Relaxed structures from a DFT study of these cases:
- an O vacancy with added H near the interface of Al2O3 on Al0.25Ga0.75N(0001)
- an O vacancy near the interface of Al2O3 on Al0.25Ga0.75N(0001)

They can include metastable forms and reference structures, such as a clean host or a free molecule. Learned potentials proposed many of the starting structures, and made any amorphous part.

A periodic cell (Al71Ga56H5N75O78, charge +1), relaxed in r2SCAN:
285
Lattice="11.4785 0 0 -0.4415 11.47 0 -0.3357 -0.4538 23.5157" pbc="T T T"
N 3.497 0.894 0.019
N 5.58 3.187 0.038
N 2.527 4.009 0.13
N 10.951 4.801 0.12
N 7.843 5.501 0.061
N 0.806 10.094 0.054
N 0.358 1.688 0.201
N 8.722 2.405 0.15
N 4.711 6.301 0.2
N 6.92 8.597 0.183
N 6.538 0.17 0.319
N 1.735 7.087 0.279
N 10.042 7.848 0.318
N 3.95 9.335 0.256
N 9.117 10.925 0.33
Al 5.179 1.467 0.735
Ga 2.183 2.186 0.733
Ga 7.35 3.727 0.695
Ga 10.475 3.01 0.756
Ga 4.324 4.471 0.773
Ga 1.22 5.262 0.819
Ga 9.569 6.006 0.814
Ga 6.54 6.768 0.786
Ga 2.566 10.632 0.766
Ga 10.96 11.343 0.81
Al 8.286 0.725 0.886
Al 3.485 7.579 0.852
Ga 0.354 8.358 0.855
Ga 8.668 9.095 0.902
Al 5.668 9.842 0.867
N 5.173 1.398 2.678
N 2.154 2.173 2.706
N 10.514 2.974 2.709
N 7.398 3.731 2.692
N 4.316 4.495 2.731
N 6.522 6.802 2.739
N 3.397 7.564 2.737
N 2.553 10.672 2.725
N 8.24 0.686 2.764
N 1.239 5.308 2.768
N 9.611 6.018 2.766
N 0.392 8.309 2.796
N 8.723 9.093 2.817
N 5.66 9.896 2.751
N 10.949 11.374 2.753
Al 6.503 0.186 3.348
Al 3.444 0.935 3.343
Ga 5.639 3.198 3.33
Ga 0.365 1.701 3.358
Ga 8.734 2.478 3.361
Ga 2.55 3.98 3.352
Ga 10.948 4.75 3.386
Ga 7.831 5.506 3.365
Ga 4.752 6.288 3.36
Al 1.683 7.049 3.383
Ga 10.067 7.81 3.39
Ga 6.951 8.583 3.412
Ga 3.87 9.367 3.357
Ga 0.809 10.118 3.401
Ga 9.162 10.893 3.398
N 6.521 0.176 5.249
N 3.408 0.895 5.261
N 0.316 1.724 5.318
N 8.786 2.477 5.322
N 5.647 3.216 5.291
N 2.55 3.979 5.308
N 10.929 4.708 5.348
N 7.813 5.547 5.319
N 4.799 6.316 5.317
N 1.669 7.038 5.282
N 10.034 7.839 5.344
N 3.843 9.386 5.309
N 0.829 10.127 5.349
N 6.988 8.564 5.362
N 9.171 10.837 5.353
Ga 8.284 0.68 5.93
Ga 5.179 1.428 5.907
Ga 2.103 2.191 5.947
Ga 7.42 3.737 5.925
Ga 4.326 4.513 5.904
Ga 9.606 6.025 5.931
Al 6.533 6.809 5.917
Ga 3.435 7.58 5.927
Ga 0.349 8.326 5.939
Al 8.729 9.084 5.942
Ga 5.635 9.866 5.931
Al 2.555 10.631 5.931
Ga 11.389 -0.082 5.959
Al 10.508 2.96 5.951
Ga 1.226 5.256 5.953
N 6.542 6.813 7.802
N 8.742 9.092 7.843
N 2.573 10.604 7.837
N -0.059 -0.052 7.919
N 8.284 0.705 7.894
N 5.167 1.438 7.863
N 2.067 2.227 7.93
N 10.508 2.906 7.867
N 7.45 3.703 7.881
N 4.286 4.503 7.854
N 1.26 5.225 7.934
N 9.621 6.008 7.879
N 3.444 7.618 7.884
N 0.353 8.311 7.891
N 5.585 9.87 7.886
Ga 5.642 3.228 8.433
Ga 4.787 6.312 8.447
Ga 6.505 0.184 8.516
Ga 3.402 0.919 8.512
Al 0.338 1.685 8.537
Al 8.758 2.447 8.461
Al 2.583 3.971 8.478
Ga 10.92 4.721 8.508
Ga 7.833 5.536 8.49
Ga 1.689 7.052 8.508
Ga 10.059 7.794 8.502
Ga 6.952 8.604 8.486
Al 3.856 9.37 8.486
Ga 0.807 10.095 8.526
Ga 9.192 10.881 8.495
N 8.797 2.456 10.35
N 5.627 3.254 10.376
N 2.672 3.98 10.393
N 7.806 5.543 10.434
N 4.806 6.296 10.371
N 6.914 8.705 10.426
N 3.841 9.397 10.397
N 9.21 10.878 10.445
N 6.457 0.199 10.496
N 3.374 0.884 10.496
N 0.314 1.672 10.492
N 10.905 4.699 10.502
N 1.703 7.031 10.492
N 10.06 7.764 10.455
N 0.843 10.045 10.492
Ga 7.433 3.716 10.892
Al 4.418 4.562 10.939
Ga 1.263 5.205 10.903
Ga 5.125 1.512 11.031
Al 10.48 2.924 11.032
Ga 3.505 7.571 10.993
Ga 8.735 9.107 10.984
Al 5.572 9.908 11.017
Ga 8.286 0.679 11.067
Ga 2.09 2.228 11.055
Ga 9.542 6.005 11.136
Ga 0.34 8.26 11.123
Al 2.536 10.592 11.105
Ga -0.071 -0.196 11.17
Ga 6.504 6.881 11.23
H 8.34 0.673 12.604
O 7.388 3.337 12.736
O 4.82 4.741 12.698
O 1.307 5.034 12.762
O 3.876 7.327 12.848
O 8.94 8.869 12.831
O 5.217 9.874 12.769
O 4.734 2.037 12.886
O 10.45 2.987 12.862
O 2.52 10.758 12.909
O 1.871 2.45 12.98
O 8.963 6.09 13.004
O 0.206 7.866 13.022
O -0.32 10.663 12.972
Al 7.897 7.518 13.279
Al 5.757 3.384 13.547
Al 8.826 2.856 13.716
Al 0.538 3.602 13.668
Al 5.096 8.344 13.736
Al 3.826 5.752 13.806
Al 0.815 6.404 13.801
Al 10.482 9.077 13.936
Al 4.053 10.797 13.901
Al 3.304 2.231 13.989
Al 1.069 11.105 14.125
O -0.371 5.305 14.549
O 8.694 1.31 14.63
O 6.851 8.413 14.619
O 2.346 6.229 14.748
O 5.585 0.363 14.819
O 3.995 3.777 14.783
Al 9.328 5.747 14.776
O 4.142 9.294 14.938
O 3.18 0.7 14.951
O 0.45 0.8 15.018
O 9.01 3.962 15.03
O 5.007 6.589 14.992
O 9.784 7.596 15.031
O 9.444 10.188 15.044
O 6.586 2.936 15.086
O 0.772 9.655 15.126
Al 10.176 0.433 15.226
Al 7.055 1.097 15.415
O 0.868 3.354 15.402
O 7.488 5.841 15.422
Al 7.977 9.518 15.707
H 4.469 6.773 15.775
Al 6.64 7.233 16.061
Al 7.49 4.134 16.154
Al 4.559 0.791 16.349
Al -0.192 4.704 16.307
O 7.24 10.951 16.353
Al 0.556 1.918 16.535
Al 2.195 6.369 16.518
Al 4.329 3.942 16.554
Al 3.965 9.075 16.67
O 10.325 1.247 16.76
O 9.656 5.677 16.782
O 2.459 8.107 16.796
Al 0.967 9.196 16.788
O 0.581 6.141 16.922
Al 9.738 7.476 16.896
O 8.005 8.158 16.864
O 6.197 1.346 17.028
O 3.843 2.322 17.066
O 5.917 4.495 17.2
O 5.285 7.885 17.151
O 3.243 5.183 17.277
O 10.8 8.853 17.314
O 3.959 10.723 17.312
O -0.242 3.388 17.525
O 8.461 3.673 17.643
Al 7.189 0.249 17.895
Al 9.606 2.365 17.926
O 1.537 1.332 17.96
O 1.58 9.858 18.368
Al 9.062 5.235 18.534
O 8.499 1.081 18.616
Al 3.261 2.26 18.76
O 9.73 7.134 18.814
Al 5.074 7.581 18.935
Al 5.885 4.553 19.044
Al 10.274 9.232 18.993
Al 1.524 -0.048 19.117
O 5.907 10.712 19.077
O 2.091 3.612 19.162
O 3.76 8.761 19.163
O 8.674 10.024 19.192
Al 4.094 10.617 19.239
O -0.628 10.943 19.208
Al 0.261 3.382 19.321
Al 2.926 5.228 19.266
O 4.645 5.928 19.293
O 1.698 6.578 19.324
O 10.637 4.857 19.446
O 3.405 0.572 19.468
O 10.55 2.07 19.469
O 4.768 3.21 19.496
Al 1.951 8.387 19.499
Al 9.843 0.402 19.57
O 7.524 5.128 19.553
Al -0.186 6.579 19.661
Al 7.108 9.619 19.734
O 6.51 8.019 19.763
O 0.128 8.433 19.935
O 1.593 -0.325 21.024
O 6.707 2.012 21.201
O 0.545 3.55 21.2
O 3.035 5.048 21.17
O 3.982 10.539 21.174
O 9.274 0.53 21.286
O 2.069 8.606 21.313
O 3.404 2.228 21.439
Al 5.217 2.863 21.423
O 5.784 4.688 21.404
O 10.808 6.287 21.43
O 8.933 3.774 21.463
Al 7.586 5.049 21.512
O 7.229 9.676 21.496
Al 3.184 0.402 21.562
O 8.015 6.847 21.588
O 4.82 7.573 21.565
O 10.018 9.201 21.598
Al 0.482 9.528 21.623
Al 10.589 4.47 21.73
Al 8.322 2.046 21.772
Al 2.229 3.567 21.771
Al 6.624 7.993 21.76
Al 4.462 5.823 21.853
Al 3.673 8.936 21.917
Al 9.628 7.461 22.008
Al 8.744 10.398 22.03
H 0.019 1.211 22.695
H 6.233 -0.3 22.809
H 1.363 6.648 22.774

A periodic cell (Al71Ga56H5N75O78, charge +1), relaxed in r2SCAN:
285
Lattice="11.4785 0 0 -0.4415 11.47 0 -0.3357 -0.4538 23.5157" pbc="T T T"
N 3.484 0.886 0.017
N 5.569 3.18 0.035
N 2.519 4.001 0.127
N 10.941 4.798 0.122
N 7.833 5.497 0.062
N 0.793 10.094 0.06
N 0.348 1.685 0.201
N 8.714 2.4 0.151
N 4.702 6.292 0.2
N 6.91 8.595 0.183
N 6.527 0.166 0.318
N 1.726 7.083 0.28
N 10.032 7.845 0.324
N 3.937 9.331 0.254
N 9.103 10.923 0.33
Al 5.167 1.461 0.732
Ga 2.173 2.18 0.73
Ga 7.34 3.722 0.691
Ga 10.466 3.007 0.756
Ga 4.314 4.466 0.77
Ga 1.213 5.257 0.815
Ga 9.56 6.003 0.814
Ga 6.53 6.766 0.783
Al 3.478 7.575 0.849
Ga 2.556 10.625 0.766
Ga 10.947 11.341 0.809
Al 8.274 0.722 0.886
Ga 0.345 8.355 0.854
Ga 8.657 9.093 0.902
Al 5.656 9.839 0.863
N 5.166 1.398 2.677
N 2.148 2.172 2.705
N 10.507 2.973 2.71
N 7.39 3.73 2.69
N 4.311 4.494 2.73
N 6.516 6.802 2.738
N 3.392 7.563 2.737
N 5.653 9.896 2.75
N 2.547 10.671 2.727
N 8.233 0.687 2.765
N 1.234 5.307 2.767
N 9.604 6.017 2.766
N 0.387 8.309 2.797
N 8.717 9.094 2.818
N 10.942 11.375 2.752
Al 6.496 0.186 3.346
Al 3.439 0.936 3.34
Ga 5.633 3.198 3.329
Ga 2.545 3.98 3.349
Ga 0.36 1.702 3.355
Ga 8.727 2.48 3.359
Ga 10.942 4.751 3.383
Ga 7.824 5.506 3.362
Ga 4.747 6.287 3.358
Al 1.679 7.05 3.381
Ga 10.061 7.81 3.386
Ga 6.945 8.584 3.409
Ga 3.865 9.367 3.356
Ga 0.803 10.119 3.397
Ga 9.156 10.894 3.396
N 6.519 0.181 5.25
N 3.408 0.901 5.26
N 0.315 1.728 5.316
N 8.781 2.482 5.322
N 5.645 3.221 5.293
N 2.549 3.983 5.306
N 10.925 4.713 5.346
N 7.809 5.551 5.316
N 4.796 6.321 5.318
N 1.669 7.042 5.283
N 10.032 7.842 5.341
N 3.843 9.39 5.314
N 0.828 10.132 5.346
N 6.988 8.568 5.362
N 9.171 10.843 5.352
Ga 8.283 0.685 5.927
Ga 5.178 1.434 5.908
Ga 2.102 2.197 5.944
Al 10.505 2.964 5.945
Ga 7.417 3.745 5.927
Ga 4.325 4.518 5.905
Ga 1.222 5.258 5.945
Ga 9.6 6.029 5.929
Al 6.532 6.813 5.915
Ga 3.435 7.583 5.927
Ga 0.345 8.332 5.931
Al 8.731 9.089 5.938
Ga 5.639 9.87 5.929
Al 2.553 10.638 5.926
Ga 11.39 -0.077 5.956
N 6.542 6.82 7.8
N 8.755 9.101 7.839
N 2.575 10.617 7.832
N -0.049 -0.044 7.918
N 8.288 0.712 7.892
N 5.17 1.448 7.867
N 2.072 2.238 7.929
N 10.508 2.911 7.858
N 7.448 3.717 7.887
N 4.287 4.515 7.857
N 1.256 5.228 7.927
N 9.614 6.015 7.879
N 3.444 7.627 7.894
N 0.352 8.323 7.885
N 5.598 9.877 7.888
Ga 5.642 3.24 8.439
Ga 6.511 0.196 8.515
Ga 3.405 0.932 8.513
Al 0.343 1.697 8.529
Al 8.758 2.457 8.454
Al 2.585 3.983 8.478
Ga 10.913 4.725 8.5
Ga 7.827 5.551 8.509
Ga 4.797 6.318 8.454
Ga 1.676 7.053 8.484
Ga 10.063 7.797 8.499
Ga 6.971 8.603 8.483
Al 3.864 9.392 8.467
Ga 0.815 10.102 8.526
Ga 9.202 10.89 8.491
N 8.796 2.471 10.339
N 5.624 3.273 10.385
N 2.672 3.998 10.396
N 4.81 6.318 10.388
N 6.965 8.703 10.415
N 3.863 9.422 10.382
N 9.236 10.896 10.442
N 6.466 0.211 10.502
N 3.378 0.901 10.501
N 0.324 1.692 10.481
N 10.894 4.7 10.484
N 7.79 5.568 10.459
N 1.687 7.033 10.473
N 10.076 7.758 10.455
N 0.866 10.051 10.501
Ga 7.435 3.733 10.888
Ga 1.247 5.205 10.898
Ga 3.49 7.589 10.859
Ga 5.128 1.53 11.039
Al 10.477 2.932 11.026
Al 4.414 4.586 10.957
Ga 8.768 9.118 10.978
Al 5.623 9.895 10.976
Ga 8.302 0.694 11.055
Ga 2.095 2.249 11.055
Ga 9.536 6.001 11.14
Ga 0.343 8.264 11.125
Al 2.561 10.612 11.115
Ga -0.04 -0.163 11.158
Ga 6.53 6.926 11.337
H 8.381 0.716 12.591
O 7.399 3.329 12.73
O 4.824 4.767 12.709
O 1.199 5.007 12.743
O 5.369 9.775 12.725
O 3.72 7.413 12.825
O 9.139 8.97 12.806
O 4.721 2.089 12.897
O 10.435 2.957 12.86
O 2.638 10.75 12.932
O 1.866 2.452 12.98
O 8.995 6.065 13.008
O -0.194 10.768 12.971
O 0.287 7.896 13.068
H 3.033 7.903 13.31
Al 5.786 3.399 13.53
Al 8.305 7.631 13.546
Al 8.815 2.796 13.708
Al 0.51 3.572 13.674
Al 5.365 8.184 13.698
Al 0.792 6.359 13.812
Al 4.22 10.639 13.801
Al 10.651 9.263 13.916
Al 3.298 2.288 14.004
Al 3.964 5.677 14.002
Al 1.603 -0.23 14.189
O 8.652 1.26 14.631
O -0.399 5.292 14.58
O 7 8.442 14.628
O 2.375 6.222 14.697
O 5.514 0.336 14.785
O 3.991 3.859 14.822
Al 9.293 5.632 14.823
O 5.155 6.69 14.811
O 4.241 9.195 14.835
O 0.401 0.835 15.034
O 3.055 0.821 15.008
O 8.981 3.876 15.046
O 9.595 7.552 14.977
O 6.547 2.903 15.084
O 0.771 9.717 15.116
O 9.48 10.179 15.086
Al 10.144 0.437 15.266
Al 7.003 1.053 15.404
O 0.888 3.364 15.407
O 7.502 5.776 15.507
Al 8.008 9.495 15.784
Al 6.523 7.163 16.002
Al 7.45 4.08 16.184
Al 4.48 0.76 16.329
Al -0.134 4.722 16.334
O 7.23 10.94 16.355
Al 0.545 1.929 16.546
Al 2.28 6.387 16.475
Al 4.318 3.936 16.608
Al 4.009 9.013 16.557
O 2.469 8.13 16.727
O 10.302 1.259 16.785
O 9.708 5.65 16.789
Al 0.966 9.171 16.775
O 0.653 6.173 16.863
Al 9.656 7.443 16.902
O 7.958 8.119 16.912
O 6.14 1.298 17.004
O 3.825 2.314 17.082
O 5.906 4.452 17.241
O 5.282 7.885 17.169
O 3.923 10.657 17.249
O 3.226 5.166 17.31
O 10.779 8.8 17.268
O -0.228 3.393 17.537
O 8.452 3.672 17.661
Al 7.155 0.239 17.893
Al 9.585 2.364 17.944
O 1.516 1.323 17.967
O 1.549 9.827 18.364
Al 9.053 5.224 18.546
O 8.465 1.074 18.618
Al 3.258 2.244 18.78
O 9.709 7.109 18.815
Al 5.053 7.571 18.923
Al 10.262 9.217 18.957
Al 1.506 -0.067 19.105
Al 5.872 4.548 19.083
O 5.877 10.681 19.056
O 2.083 3.593 19.187
O 3.725 8.727 19.207
O 8.657 10.005 19.174
Al 4.061 10.569 19.203
O -0.651 10.929 19.175
Al 0.252 3.364 19.334
Al 2.902 5.223 19.267
O 4.627 5.918 19.312
O 1.666 6.565 19.337
O 3.394 0.537 19.44
O 10.528 2.059 19.474
O 4.763 3.187 19.514
O 10.627 4.843 19.461
Al 1.924 8.37 19.514
Al 9.82 0.385 19.559
O 7.518 5.119 19.57
Al -0.208 6.571 19.675
Al 7.089 9.596 19.718
O 6.479 8.002 19.782
O 0.095 8.424 19.929
O 1.57 -0.334 21.012
O 6.698 1.995 21.209
O 0.528 3.53 21.21
O 3.019 5.037 21.176
O 3.959 10.524 21.169
O 9.264 0.518 21.28
O 2.031 8.593 21.328
O 3.386 2.202 21.428
Al 5.207 2.843 21.425
O 5.775 4.675 21.4
O 10.79 6.281 21.439
O 8.922 3.764 21.47
Al 7.578 5.045 21.517
O 7.217 9.671 21.485
Al 3.169 0.379 21.558
O 8.001 6.844 21.596
O 4.802 7.562 21.585
O 10.005 9.197 21.611
Al 0.456 9.525 21.628
Al 10.576 4.462 21.732
Al 8.314 2.035 21.771
Al 2.218 3.55 21.765
Al 4.45 5.812 21.849
Al 6.605 7.988 21.755
Al 3.65 8.922 21.909
Al 9.612 7.458 22.015
Al 8.727 10.391 22.03
H 0.007 1.209 22.695
H 6.223 -0.303 22.808
H 1.356 6.647 22.775

A periodic cell (Al71Ga56H5N75O78, charge +1), relaxed in r2SCAN:
285
Lattice="11.4785 0 0 -0.4415 11.47 0 -0.3357 -0.4538 23.5157" pbc="T T T"
N 3.495 0.894 0.019
N 5.58 3.185 0.039
N 2.527 4.006 0.125
N 10.949 4.798 0.128
N 7.844 5.499 0.066
N 0.803 10.093 0.062
N 0.355 1.686 0.203
N 8.721 2.402 0.154
N 4.71 6.296 0.205
N 6.92 8.596 0.189
N 6.536 0.168 0.322
N 1.733 7.084 0.282
N 10.041 7.847 0.326
N 3.95 9.333 0.263
N 9.116 10.924 0.335
Al 5.177 1.465 0.733
Ga 2.18 2.184 0.729
Ga 7.348 3.725 0.694
Ga 10.472 3.007 0.759
Ga 4.322 4.468 0.771
Ga 1.22 5.258 0.818
Ga 9.567 6.005 0.818
Ga 6.539 6.766 0.786
Ga 2.566 10.63 0.765
Ga 10.957 11.342 0.813
Al 8.283 0.723 0.887
Al 3.484 7.576 0.851
Ga 0.353 8.355 0.858
Ga 8.667 9.094 0.905
Al 5.667 9.84 0.869
N 5.166 1.395 2.677
N 2.147 2.17 2.704
N 10.508 2.969 2.711
N 7.392 3.726 2.693
N 4.31 4.49 2.73
N 6.517 6.798 2.741
N 3.391 7.559 2.737
N 2.546 10.669 2.725
N 8.235 0.683 2.766
N 1.233 5.303 2.768
N 9.605 6.014 2.771
N 0.387 8.305 2.799
N 8.718 9.089 2.822
N 5.655 9.892 2.754
N 10.942 11.371 2.756
Al 6.496 0.184 3.344
Al 3.438 0.933 3.339
Ga 5.632 3.195 3.327
Ga 2.544 3.975 3.349
Ga 0.359 1.699 3.356
Ga 8.727 2.475 3.36
Ga 10.942 4.745 3.386
Ga 7.825 5.501 3.364
Ga 4.745 6.283 3.356
Al 1.677 7.044 3.381
Ga 10.061 7.806 3.39
Ga 6.945 8.578 3.411
Ga 3.862 9.363 3.351
Ga 0.803 10.114 3.398
Ga 9.156 10.889 3.398
N 6.511 0.175 5.246
N 3.397 0.893 5.258
N 0.304 1.719 5.317
N 8.775 2.472 5.322
N 5.638 3.212 5.289
N 2.539 3.973 5.305
N 10.918 4.7 5.35
N 7.803 5.539 5.319
N 4.787 6.31 5.314
N 1.659 7.031 5.282
N 10.023 7.834 5.346
N 3.83 9.381 5.305
N 0.818 10.122 5.346
N 6.979 8.557 5.364
N 9.16 10.831 5.357
Ga 8.273 0.677 5.925
Ga 5.167 1.426 5.903
Ga 2.091 2.187 5.944
Ga 7.408 3.73 5.926
Ga 4.314 4.506 5.899
Ga 1.215 5.249 5.95
Ga 9.595 6.018 5.926
Al 6.521 6.799 5.911
Ga 3.425 7.574 5.922
Ga 0.34 8.322 5.932
Al 8.719 9.078 5.941
Ga 5.622 9.864 5.914
Al 2.543 10.628 5.923
Ga 11.381 -0.085 5.954
Al 10.496 2.952 5.952
N 4.268 4.496 7.847
N 6.524 6.797 7.797
N 2.555 10.602 7.827
N -0.068 -0.058 7.916
N 8.27 0.699 7.891
N 5.152 1.438 7.858
N 2.049 2.221 7.928
N 10.489 2.893 7.871
N 7.434 3.694 7.886
N 1.244 5.216 7.931
N 9.606 6.001 7.876
N 3.431 7.612 7.882
N 0.34 8.307 7.887
N 8.729 9.084 7.852
N 5.568 9.869 7.866
Ga 5.622 3.228 8.439
Ga 4.768 6.296 8.445
Ga 6.488 0.18 8.504
Ga 3.387 0.917 8.506
Al 0.325 1.678 8.542
Al 8.739 2.437 8.471
Al 2.569 3.962 8.476
Ga 10.902 4.708 8.501
Ga 7.82 5.524 8.489
Ga 1.673 7.043 8.498
Ga 10.055 7.779 8.488
Ga 6.917 8.593 8.452
Al 3.841 9.373 8.468
Ga 0.796 10.089 8.522
Ga 9.184 10.886 8.478
N 8.77 2.433 10.369
N 5.599 3.26 10.382
N 2.651 3.969 10.389
N 7.795 5.529 10.433
N 4.783 6.284 10.372
N 6.877 8.692 10.396
N 3.829 9.409 10.37
N 9.204 10.864 10.437
N 6.439 0.194 10.477
N 3.358 0.882 10.483
N 0.295 1.658 10.502
N 10.876 4.683 10.486
N 1.679 7.022 10.478
N 10.05 7.754 10.465
N 0.833 10.036 10.491
Ga 8.702 9.077 10.832
Ga 7.402 3.705 10.908
Ga 1.238 5.191 10.884
Ga 3.483 7.587 10.949
Ga 5.109 1.51 11.024
Al 10.456 2.911 11.045
Al 4.383 4.558 10.973
Al 5.546 9.91 11.012
Ga 8.259 0.656 11.064
Ga 2.076 2.22 11.061
Ga 9.531 5.988 11.133
Ga 0.338 8.257 11.137
Al 2.529 10.594 11.094
Ga -0.074 -0.214 11.184
Ga 6.484 6.864 11.209
H 8.3 0.513 12.605
O 7.348 3.349 12.748
O 4.755 4.752 12.741
O 1.222 4.99 12.72
O 3.845 7.465 12.779
O 8.832 8.923 12.79
O 5.237 9.91 12.769
O 4.731 2.003 12.865
O 10.417 2.976 12.869
O 2.522 10.769 12.89
O 1.866 2.418 12.988
O 9.006 6.177 13.01
O 0.241 7.852 13.04
O -0.296 10.628 12.994
H 8.508 9.769 13.142
Al 7.777 7.442 13.299
Al 5.703 3.372 13.617
Al 8.784 2.883 13.747
Al 0.519 3.576 13.667
Al 3.966 5.986 13.791
Al 0.855 6.358 13.784
Al 5.07 8.385 13.789
Al 4.063 10.855 13.886
Al 3.309 2.189 13.99
Al 10.706 9.06 14.119
Al 1.111 11.126 14.137
O 8.708 1.303 14.606
O -0.344 5.303 14.56
O 6.917 8.506 14.589
O 2.411 6.183 14.678
O 5.592 0.41 14.834
O 4.139 3.575 14.833
Al 9.379 5.787 14.79
O 5.103 6.812 14.842
O 3.169 0.647 14.94
O 4.118 9.388 14.931
O 0.454 0.773 15.038
O 9.043 4.003 15.03
O 9.419 10.182 14.985
O 6.694 2.934 15.087
O 9.889 7.627 15.062
O 0.753 9.634 15.141
Al 10.174 0.437 15.226
Al 7.077 1.114 15.438
O 0.881 3.331 15.396
O 7.523 5.891 15.382
Al 7.978 9.513 15.759
Al 6.507 7.225 15.975
Al 7.53 4.174 16.145
Al -0.132 4.718 16.314
Al 4.572 0.774 16.378
O 7.276 10.976 16.376
Al 0.561 1.913 16.547
Al 2.324 6.354 16.451
Al 4.365 3.89 16.58
Al 3.993 9.061 16.639
O 10.319 1.259 16.757
O 9.709 5.702 16.794
O 2.49 8.103 16.769
Al 0.989 9.144 16.818
O 0.698 6.136 16.869
Al 9.716 7.495 16.919
O 7.989 8.129 16.851
O 6.206 1.351 17.047
O 3.845 2.28 17.112
O 5.952 4.495 17.19
O 5.313 7.95 17.183
O 3.268 5.125 17.284
O 10.8 8.863 17.328
O 3.969 10.704 17.33
O -0.215 3.394 17.529
O 8.491 3.699 17.639
Al 7.198 0.262 17.921
Al 9.618 2.379 17.932
O 1.529 1.311 17.968
O 1.587 9.834 18.382
Al 9.08 5.247 18.54
O 8.508 1.101 18.632
Al 3.278 2.251 18.799
O 9.739 7.147 18.836
Al 5.086 7.592 18.928
Al 5.901 4.568 19.036
Al 10.277 9.228 19.017
Al 1.529 -0.063 19.122
O 5.915 10.718 19.094
O 2.102 3.598 19.188
Al 2.937 5.223 19.249
O 3.761 8.749 19.217
O 8.673 10.028 19.192
Al 4.099 10.6 19.246
O -0.625 10.938 19.225
Al 0.273 3.386 19.328
O 4.657 5.934 19.285
O 1.699 6.57 19.341
O 10.652 4.865 19.447
O 3.406 0.555 19.483
O 10.563 2.075 19.472
O 4.788 3.218 19.499
Al 1.964 8.373 19.528
Al 9.853 0.409 19.577
O 7.538 5.131 19.559
Al -0.174 6.581 19.685
Al 7.111 9.617 19.742
O 6.512 8.019 19.788
O 0.136 8.431 19.956
O 1.597 -0.334 21.032
O 6.711 2.01 21.206
O 0.545 3.552 21.209
O 3.047 5.046 21.166
O 3.991 10.537 21.191
O 9.283 0.532 21.293
O 2.067 8.596 21.341
O 3.411 2.225 21.429
Al 5.226 2.868 21.42
O 5.792 4.69 21.411
O 10.808 6.284 21.445
O 8.937 3.773 21.468
Al 7.591 5.05 21.513
O 7.233 9.678 21.505
Al 3.189 0.395 21.562
O 8.018 6.846 21.599
O 4.825 7.568 21.586
O 10.016 9.2 21.602
Al 0.485 9.524 21.633
Al 10.591 4.467 21.742
Al 8.325 2.045 21.775
Al 2.236 3.568 21.762
Al 6.626 7.993 21.762
Al 4.467 5.821 21.856
Al 3.68 8.931 21.921
Al 9.628 7.46 22.016
Al 8.747 10.4 22.035
H 0.014 1.207 22.696
H 6.23 -0.305 22.812
H 1.362 6.648 22.777
